Calculated properties

1. perovskite CdHfO3, stress-free, space group R3c, pseudocubic axes a ≤ b ≤ c: DFT-PBEsol (remark: the same calculation in r2SCAN+rVV10 missed its lab check) fractional soft-mode contribution to ε_ion along a 0.15, fractional soft-mode contribution to ε_ion along b 0.15
2. pristine Nb(110), ordered monolayer of the carboxylic acid C19H38O2 (R-COOH → RCOO* + ½ H2, R = octadecyl): optB88-vdW on rev-vdW-DF2 geometries (remark: this kind of calculation missed its lab check; at one density or more, a carboxylate has bent over, and binds through its carbon too) grafting density σ with minimum energy per molecule (σ = 3.72, 4.34 or 5.21) 3.72 molecules/nm²
3. pristine Mo(110), C atom (bonded to 3 C, and to Mo of the surface) of intact adsorbed Pt(MeCp)Me3, coverage 0.89 × 10¹⁴ cm⁻²: PBEsol ΔSCF on r2SCAN+rVV10 geometries (remark: not checked against measurements; partly dissociated, with a bond stretched by over 18%) core-level C 1s binding-energy shift (relative to C bonded to 3 C and Pt in gaseous Pt(MeCp)Me3, after adding the adsorbate-free surface's work function) -1.12 eV
4. Cd-substituted wurtzite ZnO (8.33% cation-site substitution), (0001) monodomain film, in-plane biaxial strain -1%, a single quasi-random Zn44Cd4O48 configuration: r2SCAN+rVV10 clamped-ion term e33^(0) -0.70 C m⁻², ion-relaxation contribution to e33 1.94 C m⁻², clamped-ion component C33 of the elastic tensor 319 GPa
5. β-Si3N4(0001), bare and reconstructed, one impact of a neutral 25 eV Ar atom, normal incidence, impact parameters 1.78 Å to N (0.8 Å deep) and 0.46 Å to Si (1.9 Å deep), slab at 0 K, depth measured from the topmost host atom, positive inward: r2SCAN molecular dynamics (remark: one trajectory, not a mean) E_kin,slab(t = 42.3 fs) 9.66 eV, E_kin,slab(t = 58.6 fs) 5.96 eV, E_kin,slab(t = 74.4 fs) 5.15 eV, E_kin,slab(t = 89.1 fs) 4.87 eV, E_kin,slab(t = 117 fs) 7.32 eV, E_kin,slab(t = 130.8 fs) 8.65 eV
6. amorphous InGaZnO_x (In/Ga/Zn molar ratio 2/1/2), Zn atom (bonded to 4 O; 3.61 Å from the defect) at an O vacancy (charge +2; the missing O was bonded to 2 In and 1 Ga; nearest metals Ga at 2.0 Å, In at 2.2 Å, In at 2.5 Å, Ga at 3.3 Å and Zn at 3.6 Å): HSE06 on r2SCAN geometries (remark: such values missed their lab check; a learned potential made the glass; includes a lasting rearrangement of the glass) ⁶⁷Zn quadrupolar coupling constant C_Q -21.7 MHz
7. gas-phase dissociation MoOCl(NEtMe) → MoOCl + NEtMe: CCSD(T)//ωB97X-D3(BJ) (remark: not checked against measurements; some of this molecule's thresholds have a large triples correction; a ground state's spin is unsure) bond dissociation energy at 0 K 3.44 eV
8. polar orthorhombic Pca21 phase of HfO2 with sulfur on 3.12% of the anion sites, fully relaxed (zero stress), Hf32O62S2 supercell, single ferroelectric domain, Voigt axes 1 ∥ long lattice vector and 3 ∥ P counted from fluorite: DFT-PBEsol (remark: not checked against measurements) stiffness coefficient C11 384 GPa, stiffness coefficient C22 367 GPa, stiffness coefficient C33 353 GPa, stiffness coefficient C23 128 GPa, stiffness coefficient C13 115 GPa, stiffness coefficient C12 160 GPa
9. bare bixbyite Y2O3(111), etch step CH2F2(g) → CH2F (on 1 O and 1 Y) + F (on 3 Y) (CH2F2 breaking its C-F bond), 1.94 nm² cell: transition-state theory on rev-vdW-DF2//r2SCAN+rVV10 (remark: not checked against measurements) log₁₀ of the barrier-crossing rate (s⁻¹ per free site) from the gas phase at 250 °C and 1 Torr -4.0, log₁₀ of the barrier-crossing rate (s⁻¹ per free site) from the gas phase at 600 °C and 1 Torr -1.2, log10 of the rate constant in s⁻¹ for reaction from the adsorbed state at 25 °C -9.5, log10 of the rate constant in s⁻¹ for reaction from the adsorbed state at 250 °C 0.2, log10 of the rate constant in s⁻¹ for reaction from the adsorbed state at 600 °C 5.5
10. reaction Rh(CH2CHCH2)(CO)2* → Rh(CH2CCH2)(CO)2* + H* on Si-terminated MnP-type RhSi(011) (axes b < a < c) precovered with 12.6 H per nm², 1.58 nm² of surface per periodic cell: harmonic transition-state theory on r2SCAN+rVV10//rev-vdW-DF2 (remark: the same calculation in rev-vdW-DF2 missed its lab check on clean surfaces' barriers; the layer rearranges into a higher form than its reference, and a lower one may exist; the barrier may be too low, as DFT didn't follow the whole path; may be too fast, as any rise to the separated fragments isn't counted) 200 °C forward rate constant, log10(k/s⁻¹) -7.2, 300 °C forward rate constant, log10(k/s⁻¹) -3.6, 400 °C forward rate constant, log10(k/s⁻¹) -1.0, log10 of the probability of reaction per impinging gas molecule at 300 °C, provided the layer does not block it -8.6
11. zinc-blende gallium(III) arsenide (F-43m), Ga-on-As antisite complexed with a substitutional B impurity at the Ga site, minimum-energy configuration at every charge state: DFT-HSE06 (remark: the spin is unsure; it may have changed its form) (0/-1) transition level above the valence band maximum under -2% biaxial (001) in-plane strain, for the lowest-energy orientation 0.525 eV
12. reaction ZrF4(g) + 4 SiH3N(CH3)2(g) → ZrSi2(s) + 4 CH3NCH2(g) + 2 SiF2(g) + 8 H2(g), per ZrF4 consumed: r2SCAN+rVV10//rev-vdW-DF2 (remark: this method missed its lab check, putting depositions too far uphill) ZPE-uncorrected reaction energy (electronic energies only) 9.01 eV, reaction free energy ΔG(T = 200 °C, pi = 1 bar for each gas) 2.64 eV, reaction free energy ΔG(T = 300 °C, pi = 1 bar for each gas) 1.52 eV, reaction free energy ΔG(T = 400 °C, pi = 1 bar for each gas) 0.39 eV
13. α-aluminum oxide, O monovacancy complexed with a substitutional Ga impurity at the Al site, minimum-energy configuration at every charge state: DD-r2SCAN (remark: not checked against measurements) trap level Et − Ev (0/-) 8.48 eV, ∂(ε(0/-1) − E_VBM)/∂P 29 meV/GPa, shift per unit pressure of the (0/-1) trap depth measured from the conduction band edge, EC − ET 21 meV/GPa
14. *RhO(CH2CHCH2) → *Rh(CH2CHCH2) + *O over Rh(100): RPBE//rev-vdW-DF2 activation energy from the adsorbed reactant 0.03 eV
15. monoclinic HfO2 (P21/c), W on Hf's site next to a vacancy of O, charge 0, spin 1, on the O site with 4 Hf at a mean 2.20 Å, about C1 symmetry, nucleus: Hf with 7 O at 2.04 to 2.27 Å, 3.33 Å from the atom with the most spin: DFT-HSE06 (remark: hardly checked against measurements for such a metal; the isotropic part lacks core polarization) isotropic component of the ¹⁷⁷Hf hyperfine tensor 6.05 MHz, ¹⁷⁷Hf dipolar HFC A_dip (A∥ = A_iso + 2A_dip) 0.27 MHz
16. amorphous InGaZnO_x (In/Ga/Zn molar ratio 1/1/4), O atom (bonded to 2 In and 2 Zn; 3.14 Å from the defect) at an O vacancy (charge +2; the missing O was bonded to 2 In and 2 Zn; nearest metals Zn at 2.2 Å, Zn at 2.2 Å, Ga at 2.7 Å, In at 2.8 Å and In at 2.9 Å): DFT-r2SCAN (remark: not checked against measurements; a learned potential made the glass; without the cell's charged background, about 0.2 eV higher per unit of positive charge; with the core hole its sign may differ) initial-state contribution to the O 1s binding energy shift from the average over O atoms in the defect-free film -0.21 eV, change in the atom's initial-state O 1s binding energy on introducing the defect 0.01 eV
17. monoclinic As2Se3 (P21/c), Be on As's site, on the 4e site with 3 Se neighbours at a mean 2.42 Å: r2SCAN+rVV10 with HSE06 band edges (remark: a charge may not be stable; this method missed its lab check) trap level Et − Ev (+/0) 0.31 eV, trap depth Ec − Et (+/0) 1.68 eV, trap level Et − Ev (0/-) 0.41 eV, trap depth Ec − Et (0/-) 1.58 eV
18. reaction Mo((CH3)3CN)2(N(CH3)2)* → Mo((CH3)3CN)2* + N(CH3)2* on Mo/Si-terminated tetragonal MoSi2(110): rev-vdW-DF2 (remark: this method puts whole depositions too far uphill) reaction energy for separately adsorbed reactants and products -0.13 eV
19. transition state of the gas-phase ligand exchange Ir(acac)(cod) + Al(CH3)3 → Ir(CH3)(cod) + Al(acac)(CH3)2, singlet path, step 1 of 2; acac: acetylacetonate, cod: 1,5-cyclooctadiene: ωB97X-D3(BJ) Al-O internuclear distance for the bond formed in going from reactants to products 1.96 Å, Al–O Mayer BO (bond made in the reaction) 0.45
20. amorphous InGaZnO_x (In/Ga/Zn molar ratio 1/1/2), O atom (bonded to 4 Zn; 3.11 Å from the defect) at an O vacancy (charge +2; the missing O was bonded to 1 Ga and 3 Zn; nearest metals Zn at 1.7 Å, Zn at 2.4 Å, Ga at 2.4 Å, Zn at 3.0 Å and Ga at 3.3 Å): DFT-r2SCAN (remark: not checked against measurements; a learned potential made the glass; includes a lasting rearrangement of the glass; without the cell's charged background, about 0.2 eV higher per unit of positive charge; with the core hole its sign may differ) initial-state contribution to the O 1s binding energy shift from the average over O atoms in the defect-free film 0.37 eV, change in the atom's initial-state O 1s binding energy on introducing the defect 0.11 eV
21. polar orthorhombic (Pca21) HfO2 with Lu on 6.25% of the cation sites and compensating vacancies on 1.56% of the O sites, (001) film at -2% biaxial strain, one quasi-random Hf30Lu2O63 cell, single domain, axis 1 the long one and 3 along the polarization as counted from fluorite: DFT-PBEsol (remark: not checked against measurements) piezoelectric stress coefficient e33 -0.68 C m⁻², piezoelectric stress coefficient e31 -0.66 C m⁻², piezoelectric stress coefficient e32 -1.34 C m⁻², piezoelectric stress coefficient e15 0.01 C m⁻², piezoelectric stress coefficient e24 0.79 C m⁻²
22. non-crystalline Ga-Zn oxide of metal composition Ga:Zn = 1:2, Zn atom (bonded to 4 O; 2.20 Å from the defect) at an O vacancy (charge +2; the missing O was bonded to 4 Zn; nearest metals Zn at 2.2 Å, Zn at 2.6 Å, Zn at 2.8 Å, Ga at 3.1 Å and Zn at 3.3 Å): LAK on r2SCAN geometries (remark: such values missed their lab check; a learned potential made the glass; includes a lasting rearrangement of the glass) ⁶⁷Zn quadrupolar coupling constant C_Q -21.4 MHz
23. cubic indium(III) oxide, substitutional Tc impurity at the In site, charge +3, spin 1/2, on the In site with 6 O at a mean 2.19 Å, about C2 symmetry, nucleus: In with 5 O at 2.08 to 2.20 Å, 3.48 Å from the atom with the most spin, mean of 2 alike: r2SCAN on HSE06 geometries N↑ − N↓ in the atom's Voronoi cell 0.001 electrons
24. LiF(100), ligand transfer F* + Ga(CH3)3 → CH3* + GaF(CH3)2, which hands CH3 to a top Li atom (originally bonded to 5 F), 1.18 nm² cell: HSE06-D3(BJ)//r2SCAN+rVV10 (remark: not checked against measurements; the ligand ends on another atom) ΔE (separated reactants → separated products) 2.18 eV